[HSE06-D3(BJ)//r2SCAN+rVV10] α-cristobalite SiO2(101) with a surface fluorine density of 4.9 nm⁻², etch step (*O)2SiF2 + CF4(g) → (*O)SiF3 + *OCF3 (CF4 breaking the Si-O back bond; once the site has reacted with 1 HF), 1.63 nm² surface cell: theoretical gap of the thin slab with its surface states (before the step) = 8.18 eV, highest occupied level of the slab (before the step, relative to vacuum) = -10.2 eV, lowest unoccupied level of the slab (before the step, relative to vacuum) = -2.02 eV, theoretical gap of the thin slab with its surface states (at the transition state) = 3.62 eV, theoretical gap of the thin slab with its surface states (with the products adsorbed) = 8.26 eV
[HSE06-D3(BJ)//r2SCAN+rVV10] (001)-oriented Si with an otherwise H-saturated 2×1 surface reconstruction, reaction F* + H* → HF(g) (recombinative desorption) at the two atoms of one dimer (Si-F and Si-H), 2.36 nm² supercell (remark: its k-points omit Γ, so the gap may be too wide): theoretical gap of the thin slab with its surface states (before the step) = 2.39 eV, highest occupied level of the slab (before the step, relative to vacuum) = -5.73 eV, lowest unoccupied level of the slab (before the step, relative to vacuum) = -3.34 eV, theoretical gap of the thin slab with its surface states (after the step, with any gaseous product gone) = 1.55 eV, highest occupied level of the slab (after the step, with any gaseous product gone, relative to vacuum) = -5.34 eV, lowest unoccupied level of the slab (after the step, with any gaseous product gone, relative to vacuum) = -3.79 eV